{"compound": "ordered In0.125Ga0.875Se0.5S0.5", "space_group": "Cm, #8", "method": "HSE06@PBE", "calculated smallest direct gap [eV]": 1.836}
{"compound": "ordered GeS1.5Se0.5", "system": "isolated sheet", "method": "HSEsol", "remark": "doubtful: the step to a band edge, which was taken from another method's bands, may not hold here", "calculated smallest direct gap [eV]": 0.933}